Calculated properties

When a Ga atom (bonded to 4 O; 2.70 Å from the defect) at interstitial H (charge +1; as a hydroxyl; nearest metals In at 2.4 Å, In at 2.6 Å, Ga at 2.7 Å, In at 3.1 Å and In at 3.3 Å) in non-crystalline In–Ga–Zn oxide with [In]:[Ga]:[Zn] = 2:2:1 is calculated with LAK on r²SCAN geometries (remark: such values missed their lab check; a learned potential made the glass; includes a lasting rearrangement of the glass), the C_Q(⁷¹Ga) is 13.3 MHz.